Calculated properties

monoclinic NiP2 in C2/c was studied in HSE06 with spin-orbit coupling, where its energy gap E$_g$ from HSE06 with spin-orbit interaction equals 1.10 eV and its signed inversion gap at the HSE06 level (positive if normal, negative if inverted) equals 1.69 eV.